According to r2SCAN with semicore states, an O atom (bonded to 2 In and 1 Ga at 1.92 to 2.14 Å) in a-InGaZnO4 (low density, 5.53 g/cc) (undefected host, quenched structure no. 4) (remark: such values missed their lab check; a learned potential made the glass) has a C_Q(¹⁷O) of 4.77 MHz.